Calculated properties

[DFT-r2SCAN] nickel monosilicide [Pnma], off-center substitutional F on the Si site, MnP-type structure, 96-site supercell (remark: not checked against measurements): site-preference energy vs. off-center F in an Ni vacancy, Si-rich limit = 0.22 eV, energy by which this site is favored over interstitial F, Si-rich conditions = 0.85 eV